Computed values

| Formula | Space group | Case | Functional | Calculated VBM–CBM gap [eV] |
|---|---|---|---|---|
| TaRh2 | Cmcm | (001) facet, 5.8-Å-thick slab | LDA | 0.00 |